DFT results

Compound, Symmetry, Functional, Electron effective mass [m_e]
NaPaAs2, R-3m, r2SCAN+rVV10, 5.20